Simulation summary

According to r2SCAN, amorphous Si67N18O10B5 at 2.483 g/cm³ (remark: a learned potential made the glass) has an ε(0) of 13.4.
According to r2SCAN+rVV10, a-SiB:H (46 at.% Si, 33 at.% B and 21 at.% H, mass density 2.183 g cm⁻³) (remark: a learned potential made the glass) has a modulus of elasticity of 118 GPa, a mean coordination number (MCN) of 4.80, an average bond length d_avg of 2.064 Å, a ΔE_form of 0.168 eV per atom and a pressure (−Tr(σ)/3) of 2.2 GPa.
At the r2SCAN with HSE06's shift level, a-La–Ti–Hf–Zr–O (23.9 at.% La, 9 at.% Ti, 2.2 at.% Hf, 2.2 at.% Zr and 62.7 at.% O) (remark: a learned potential made the glass) shows a calculated E_g (Tauc) of 4.61 eV and a refractive index (633 nm) of 2.124.
According to r2SCAN+rVV10, a-Si–B–O–N (22.9 at.% Si, 15.3 at.% B, 48.2 at.% O and 13.6 at.% N) (remark: a learned potential made the glass) has a volumetric mass density of 2.243 g/cm³, a modulus of elasticity of 78.8 GPa, a ⟨CN_cation⟩ of 3.57, an average bond length d_avg of 1.571 Å and a ΔE_form of -2.33 eV per atom.
At the r2SCAN with HSE06's shift level, a-GeTeSe (atomic ratio Ge:Te:Se = 47:27:26) (remark: a learned potential made the glass; this method failed a lab check: Tauc gap, between like materials) shows a calculated E_g (Tauc) of 0.655 eV.
At the r2SCAN level, amorphous Al57Y33Zr10 oxynitride with 40% N (remark: a learned potential made the glass) shows an ε(0) of 14.6.
At the r2SCAN with HSE06's shift level, amorphous Si42Al34Mg24 oxide (remark: a learned potential made the glass) shows a calculated E_g (Tauc) of 5.96 eV and a refractive index (633 nm) of 1.585.
According to r2SCAN, a-Zn–Mg–O (35.5 at.% Zn, 14.5 at.% Mg and 50 at.% O) (remark: a learned potential made the glass) has an ε(0) of 11.6.
According to r2SCAN+rVV10, a-Si–Sr–O–N (32.5 at.% Si, 10.8 at.% Sr, 18.7 at.% O and 38 at.% N) (remark: a learned potential made the glass) has a volumetric mass density of 3.370 g/cm³, a modulus of elasticity of 121 GPa, a ⟨CN_cation⟩ of 4.75, an average bond length d_avg of 2.083 Å and a ΔE_form of -1.79 eV per atom.
At the r2SCAN level, amorphous Si54N31C15 at 2.881 g/cm³ (remark: a learned potential made the glass) shows an ε(0) of 12.5.
According to r2SCAN with HSE06's shift, a-Si–Ba–Y–O–N (26.7 at.% Si, 7.6 at.% Ba, 3.8 at.% Y, 51.9 at.% O and 9.9 at.% N) (remark: a learned potential made the glass) has a calculated E_g (Tauc) of 5.58 eV and a refractive index (633 nm) of 1.688.
According to r2SCAN, a-Al–Si–O–N (31.2 at.% Al, 9.3 at.% Si, 47.6 at.% O and 11.9 at.% N) (remark: a learned potential made the glass) has an ε(0) of 8.27.
According to r2SCAN+rVV10, a-Zn–Al–O (33.6 at.% Zn, 13.1 at.% Al and 53.3 at.% O) (remark: a learned potential made the glass) has a volumetric mass density of 4.706 g/cm³, a modulus of elasticity of 91.5 GPa, a ⟨CN_cation⟩ of 4.12, an average bond length d_avg of 1.920 Å and a ΔE_form of -2.07 eV per atom.
At the r2SCAN level, a-Zn₂₁.₁In₁₆.₄Sn₅.₆O₅₆.₉ (remark: a learned potential made the glass) shows an ε(0) of 14.6.
According to r2SCAN, amorphous Fe54Co34Ta12 (remark: a learned potential made the glass) has a volumetric mass density of 9.683 g/cm³, a mean coordination number (MCN) of 12.7, an average bond length d_avg of 2.609 Å and a ΔE_form of 0.0748 eV per atom.
According to r2SCAN, a-Sn–Ga–Al–In–O (23.9 at.% Sn, 4.9 at.% Ga, 3.2 at.% Al, 3.2 at.% In and 64.8 at.% O) (remark: a learned potential made the glass) has an ε(0) of 13.8.
According to r2SCAN, FeTaZrB metallic glass (atomic ratio Fe:Ta:Zr:B = 59:11:6:24) (remark: a learned potential made the glass) has a volumetric mass density of 8.777 g/cm³, a mean coordination number (MCN) of 11.9, an average bond length d_avg of 2.535 Å and a ΔE_form of -0.0383 eV per atom.
According to r2SCAN+rVV10, a-SbTeSeS (atomic ratio Sb:Te:Se:S = 31:6:57:6) (remark: a learned potential made the glass) has a volumetric mass density of 5.027 g/cm³, a modulus of elasticity of 19.8 GPa, an average bond length d_avg of 2.615 Å and a ΔE_form of -0.115 eV per atom.
According to r2SCAN with HSE06's shift, a-Zn–Sn–Zr–Al–O (11.1 at.% Zn, 10.7 at.% Sn, 8.4 at.% Zr, 8.1 at.% Al and 61.6 at.% O) (remark: a learned potential made the glass) has a refractive index (633 nm) of 1.978.
According to r2SCAN with HSE06's shift, a-Sn₁₉.₇Zn₁₂.₃In₆.₆O₆₁.₅ (remark: a learned potential made the glass) has a refractive index (633 nm) of 2.069.
According to r2SCAN with HSE06's shift, a-Si–Ba–Ca–O (24.5 at.% Si, 8.7 at.% Ba, 4.5 at.% Ca and 62.3 at.% O) (remark: a learned potential made the glass) has a calculated E_g (Tauc) of 6.23 eV and a refractive index (633 nm) of 1.621.
According to r2SCAN, a-Hf–Ti–La–O (22.3 at.% Hf, 6.5 at.% Ti, 5.5 at.% La and 65.8 at.% O) (remark: a learned potential made the glass) has an ε(0) of 20.3.
At the r2SCAN with HSE06's shift level, a-Zr–Si–O–N (33.9 at.% Zr, 2.5 at.% Si, 45.2 at.% O and 18.4 at.% N) (remark: a learned potential made the glass) shows a calculated E_g (Tauc) of 3.47 eV and a refractive index (633 nm) of 2.381.
According to r2SCAN with HSE06's shift, a-Zn₂₀.₅Sn₁₉.₇O₅₉.₈ (remark: a learned potential made the glass) has a refractive index (633 nm) of 2.059.